DFT results

PBEsol+DMFT gives Ni3Pt2Co2 (R-3m) a largest screened d-shell local moment in the paramagnetic phase of 1.597 μB and a max. instantaneous d moment of 1.894 μB.

r²SCAN predicts that the point defect Hf_Sc (site 3 of 3) in Sc2Se3 (R-3) (1 out of 16) (remark: doubtful: the moment doesn't fit the electron count, so bands are partly filled on this k-mesh) has a calculated largest gap near EF of 1.154 eV and a calculated HOMO-LUMO gap of 0.000 eV. In the lab, undoped Sc2Se3 (Fddd) shows a band gap of 2.13 eV.